Task: estimate the r²SCAN result for Sc11Ru4 (Fm-3m, no. 225).
Answer: bulk modulus B 97 GPa